## orthorhombic La3Rh2Zn9 (Immm)
r²SCAN results
colour CIELAB (L*): 81
colour CIELAB (a*): 1
colour CIELAB (b*): 4
colour CIELAB (C*): 4